Calculated properties

Cs3HfF7 (Cm) by DFT-r2SCAN => average volume per atom 21.2 Å^3/atom
Ti2Mn2Sn (Cmmm) by r²SCAN+SOC => magnetocrystalline anisotropy K 0.85 MJ/m³, E_MAE 0.23 meV per magnetic atom, μ₀H_a 3.9 T, dimensionless magnetic hardness (κ) 1.88, BH_max limit 60 kJ/m³, spin magnetization 0.55 T